Calculated properties

Task: estimate the WC result for PuCo₂ (No. 227) (remark: doubtful).
Answer: calculated energy gap 0.0 eV

Q: What does MS2 give for CuBeSe₂ (No. 122)?
A: The calculated energy gap is 0.0 eV.

Task: estimate the WC result for CoGaAl₂ (No. 63).
Answer: calculated energy gap 0.0 eV

Task: estimate the r2SCAN result for Ag9InSn2 (P-6m2) (+3% biaxial strain in the (0001) plane).
Answer: calculated energy gap 0.0 eV